Simulation summary

compound; space group; theory; result
PuPbNa₂Cl₈; P2/m; r2SCAN+U; "⟨q_Bader⟩(Na) 0.89 e; ⟨q_Bader⟩(Pb) 1.37 e; ⟨q_Bader⟩(Pu) 2.31 e; ⟨q_Bader⟩(Cl) -0.68 e"
Li₆MnFe₃P₆O₂₄; P1; r2SCAN+U; "⟨q_Bader⟩(Li) 0.92 e; ⟨q_Bader⟩(Mn) 1.96 e; ⟨q_Bader⟩(Fe) 2.06 e; ⟨q_Bader⟩(P) 3.88 e; ⟨q_Bader⟩(O) -1.54 e"
EuTl2; P63/mmc; r²SCAN; "⟨q_Bader⟩(Eu) 1.24 e; ⟨q_Bader⟩(Tl) -0.62 e"
C12H24S4; P21; r2SCAN+rVV10; "⟨q_Bader⟩(C) -0.05 e; ⟨q_Bader⟩(H) 0.03 e; ⟨q_Bader⟩(S) -0.05 e"
Sn₂AgCuSc₂; P3m1; r²SCAN; "⟨q_Bader⟩(Sc) 1.53 e; ⟨q_Bader⟩(Cu) -0.62 e; ⟨q_Bader⟩(Ag) -0.90 e; ⟨q_Bader⟩(Sn) -0.77 e"
Zr₅C₄O; Immm; r²SCAN; "⟨q_Bader⟩(Zr) 1.98 e; ⟨q_Bader⟩(C) -2.11 e; ⟨q_Bader⟩(O) -1.48 e"
Ga₅La; I4/mmm; r²SCAN; "⟨q_Bader⟩(La) 1.40 e; ⟨q_Bader⟩(Ga) -0.28 e"
Ga₅Cu₃Ca₂; Ibam; r²SCAN; "⟨q_Bader⟩(Ca) 1.39 e; ⟨q_Bader⟩(Cu) -0.53 e; ⟨q_Bader⟩(Ga) -0.24 e"
Ga₃Cr₄Y₂N₃; C2/c; r²SCAN; "⟨q_Bader⟩(Y) 1.76 e; ⟨q_Bader⟩(Cr) 1.00 e; ⟨q_Bader⟩(Ga) -0.79 e; ⟨q_Bader⟩(N) -1.71 e"
Zn₃Cu₆As₄S₁₂; P1; r²SCAN; "⟨q_Bader⟩(Cu) 0.55 e; ⟨q_Bader⟩(Zn) 0.95 e; ⟨q_Bader⟩(As) 0.76 e; ⟨q_Bader⟩(S) -0.77 e"
Au₂Cu₃Ni₂; C2/m; r²SCAN; "⟨q_Bader⟩(Ni) 0.19 e; ⟨q_Bader⟩(Cu) 0.22 e; ⟨q_Bader⟩(Au) -0.52 e"
In₂AuPdBa; P4/nmm; r²SCAN; "⟨q_Bader⟩(Ba) 1.32 e; ⟨q_Bader⟩(Pd) -0.79 e; ⟨q_Bader⟩(Au) -1.18 e; ⟨q_Bader⟩(In) 0.32 e"
Mn₄TiZr; C2/m; r²SCAN; "⟨q_Bader⟩(Zr) 1.17 e; ⟨q_Bader⟩(Ti) 1.13 e; ⟨q_Bader⟩(Mn) -0.58 e"
AlNbAu₂; P4/mmm; r²SCAN; "⟨q_Bader⟩(Au) -1.46 e; ⟨q_Bader⟩(Nb) 1.08 e; ⟨q_Bader⟩(Al) 1.84 e"
Sc3BC3; Cmcm; r²SCAN; "⟨q_Bader⟩(Sc) 1.76 e; ⟨q_Bader⟩(B) 1.69 e; ⟨q_Bader⟩(C) -2.32 e"
In₂AuPdSr; P4/nmm; r²SCAN; "⟨q_Bader⟩(Sr) 1.46 e; ⟨q_Bader⟩(Pd) -0.81 e; ⟨q_Bader⟩(Au) -1.27 e; ⟨q_Bader⟩(In) 0.31 e"